Calculated properties

formula & symmetry & case & theory & remark & result \\
\hline
RhSi & Pnma & dissolved Ge, rich limits set by the pure elements or spontaneous vacancies, ignoring other compounds & RPBE on r2SCAN geometries & the same calculation in r2SCAN missed its lab check & activation energy for Si-vacancy-mediated diffusion at equilibrium under Rh-rich conditions, referenced to the most stable site 2.10 eV; activation energy for Si-vacancy-mediated diffusion at equilibrium under Si-rich conditions, referenced to the most stable site 3.68 eV \\
IrSi & Pnma & Mg in solid solution, rich limits from the elemental reference phases or the onset of spontaneous vacancy formation, neglecting secondary compound phases & optB86b-vdW on r2SCAN geometries & the same calculation in r2SCAN missed its lab check; this route is in doubt & activation energy for Si-vacancy-mediated diffusion at equilibrium under Ir-rich conditions, referenced to the most stable site 3.13 eV; activation energy for Si-vacancy-mediated diffusion at equilibrium under Si-rich conditions, referenced to the most stable site 6.63 eV \\
TiSi & Pnma & dissolved Rh, rich limits set by the pure elements or spontaneous vacancies, ignoring other compounds & PBEsol on r2SCAN geometries & the same calculation in r2SCAN missed its lab check; this route is in doubt & activation energy for Si-vacancy-mediated diffusion at equilibrium under Ti-rich conditions, referenced to the most stable site 3.12 eV; activation energy for Si-vacancy-mediated diffusion at equilibrium under Si-rich conditions, referenced to the most stable site 6.36 eV \\
TaSi$_2$ & P6$_2$22 & Ca in solid solution, rich limits from the elemental reference phases or the onset of spontaneous vacancy formation, neglecting secondary compound phases & optB86b-vdW on r2SCAN geometries & the same calculation in r2SCAN missed its lab check & activation energy for Si-vacancy-mediated diffusion at equilibrium under Ta-rich conditions, referenced to the most stable site 1.98 eV; activation energy for Si-vacancy-mediated diffusion at equilibrium under Si-rich conditions, referenced to the most stable site 4.70 eV \\